An atomically thin sheet of orthorhombic Ge2SSe (Pmc21, orthorhombic) (1L) was studied in rVV10, where its orientationally averaged effective hole mass (harmonic average) equals 0.400 mₑ.
Within DFT-PBE, the (010) face of orthorhombic SnGeO4 (Cmmm, orthorhombic) (6.6-Å-thick slab) is found to have an electron affinity of 6.5 eV.
monoclinic ScBr2Cl (Pm, monoclinic) was studied in DFT-PBEsol, where its modulus of rigidity (Hill average) equals 6.63 GPa, its VRH Young's modulus equals 16.11 GPa, its maximum zone-centre vibrational frequency of the computational cell equals 333.3 cm-1, its VRH Poisson's ratio equals 0.215, its speed of sound (longitudinal, polycrystalline) equals 2.386 km/s and its speed of sound (shear waves, polycrystal) equals 1.439 km/s.
Within DFT (LDA), tetragonal Ba2TeS (P4/mmm, tetragonal) is found to have an orientationally averaged effective hole mass (harmonic average) of 0.351 mₑ and an E_mix (ref. BaS and BaTe, both Fm-3m) of 90.98 meV atom⁻¹.
CdI2-type MgI2 was studied in rev-vdW-DF2, where its modulus of rigidity (Hill average) equals 10.43 GPa, its VRH Young's modulus equals 26.20 GPa, its C11 equals 47.69 GPa, its C12 equals 13.79 GPa, its C13 equals 6.91 GPa and its C33 equals 22.89 GPa.
A thin film exposing the (001) face of CrB (~7 Å thick) was studied in DFT-r2SCAN (remark: doubtful), where its electron work function equals 4.6 eV.
A neutral vanadium-on-Mg antisite defect in tetragonal MgVPBr (P4/mmm, tetragonal) (supercell size: 32 atoms) was studied in DFT-PBE (remark: doubtful), where its density of states N(E) averaged over approximately E_F ± 0.4 eV equals 0.653 states/eV per atom and its spin polarization near the Fermi level equals 13.10 %.
Experiment gives AlN (P63mc) an ionisation energy of 9.5 eV (air-exposed epitaxial film, unchanged after sputter and anneal, synchrotron ARUPS). Within DFT (LDA), the (110) surface of AlN (Fm-3m) (22.9 Å film) is found to have an ionization energy of 4.8 eV.
trigonal Zn8S5Se3 (P3m1, trigonal) was studied in MACE-MPA-0 (machine-learned potential), where its C44 equals 25.16 GPa.
Within DFT-PBEsol, the (110) face of tetragonal Sc4AlN5 (I4/mmm, tetragonal) (6.6-Å-thick slab) is found to have a surface energy of 1.2 J/m2.
A N dopant on an O site (N_O) (next to 1 W) in alpha-WO3 (P4/ncc, tetragonal) (x_N = 4.17%) was studied in DFT-r2SCAN, where its total spin moment per cell equals 1 μB.
BaFeNiAl9 (P-6m2) was studied in DFT-r2SCAN, where its density of states N(E) averaged over approximately E_F ± 0.4 eV equals 0.228 states/eV per atom.
An atomically thin sheet of rhombohedral Ga2TeSe (R3m, rhombohedral) (2-layer stack) was studied in PBE+D3 (remark: doubtful), where its ionization energy equals 4.7 eV.
tetragonal Hf3ZrN4 (I4/mmm, tetragonal) was studied in DFT-PBE, where its a-axis length equals 4.551 Å and its lattice parameter c equals 9.096 Å.
When Nb2O5 (phase not stated) is measured, the electron affinity is 4.33 eV. Within HSE06@PBE, the (100) face of R-Nb2O5 (C2/m, monoclinic) (6.4-Å-thick slab) is found to have an electron affinity of 3.1 eV.
Within PBE+D4, a Zn dopant on an Ag site (Zn_Ag) (9-fold site) in rhombohedral Ag5O6I (R-3c, rhombohedral) (site fraction 1/10) is found to have a theoretical highest occupied to lowest unoccupied eigenvalue gap of 0.000 eV.
Within MACE-MPA-0 (machine-learned potential), a neutral Al monovacancy (V_Al) (site 1 of 3) in monoclinic GaAlAs2 (Cm, monoclinic) (36-atom supercell, referenced to the pure elements) is found to have a formation enthalpy of 3.2 eV.
Within DFT-PBEsol, the (100) face of monoclinic Mg5ZnO6 (C2/m, monoclinic) (6.3-Å-thick slab) is found to have an ionization energy of 5.1 eV.
Within HSE06@PBE, a Na dopant on a K site (Na_K) (site 2 of 3) in monoclinic K3SbO4 (P2/c, monoclinic) (site fraction 1/12) is found to have a theoretical largest energy gap near the Fermi level of 3.726 eV and a theoretical highest occupied to lowest unoccupied eigenvalue gap of 3.726 eV.
Within DFT-PBEsol, a substitutional Mn dopant (Mn_Ag) in Ag (site fraction 1/27) is found to have a spin polarization near the Fermi level of -5.68 %, a total spin moment per cell of 4.706 μB and a largest atomic spin magnetic moment of 4.274 μB.
Within DFT-r2SCAN, cubic Mo12IrRhNi2 (Fm-3, cubic) (remark: doubtful: it includes the strain energy of another functional's geometry) is found to have an E_mix (ref. Mo6IrNi and Mo6RhNi, both Pm-3) of -0.588 meV atom⁻¹.
Within DFT-r2SCAN, monoclinic ZnN2H4Se (P21, monoclinic) is found to have a theoretical largest energy gap near the Fermi level of 3.026 eV and a theoretical highest occupied to lowest unoccupied eigenvalue gap of 3.026 eV.
Within WC, L12 Pd3Pt (remark: doubtful) is found to have a density of states N(E) averaged over approximately E_F ± 0.4 eV of 1.552 states/eV per atom.
monoclinic Mg2ZnCd3O6 (Cm, monoclinic) was studied in DFT-PBEsol, where its mass per unit volume equals 5.444 g/cm^3, its avg. NN distance r_NN equals 2.026 Å, its a-axis length equals 12.62 Å, its lattice constant b equals 3.400 Å, its lattice parameter c equals 8.025 Å and its β (conventional cell) equals 104.2 degrees.
The (010) face of monoclinic Si4C3Ge (Cm, monoclinic) (6.4-Å-thick slab) was studied in revPBE, where its electron affinity equals 4.1 eV.
The (110) face of D03 Fe3Si (4.0-Å-thick slab) was studied in DFT-PBE, where its electron work function equals 4.7 eV.
Within DFT (LDA), an In dopant on a Sn site (In_Sn) in rhombohedral WSn3S8 (R-3m, rhombohedral) (x_In = 8.33%) is found to have a density of states N(E) averaged over approximately E_F ± 0.4 eV of 0.351 states/eV per atom.
Within SevenNet-0 (machine-learned potential), a H dopant on an O site (H_O) in antiperovskite Ca3SnO (site fraction 1/7) is found to have a substitution energy E_sub of 5.1 eV.
Within PET-OMAD-S (machine-learned potential), a Br dopant on a Se site (Br_Se) in rhombohedral ZnGeCSe (R3m, rhombohedral) (site fraction 1/7) is found to have a substitution energy E_sub of 0.0 eV.
Within PBE+D3(BJ), monoclinic TiBr3Cl (C2, monoclinic) is found to have an orientationally averaged effective hole mass (harmonic average) of 1.046 mₑ and an E_mix (ref. TiCl4 and TiBr4, both C2/c) of 3.382 meV atom⁻¹.
A thin film exposing the (110) face of GaAs (~10 Å thick) was studied in PBE+D3, where its ionization energy equals 5.0 eV.
Within HSEsol, a thin film exposing the (0001) face of MgSnO3 (~10 Å thick, outermost Mg replaced by Ca) is found to have an ionization energy of 4.8 eV.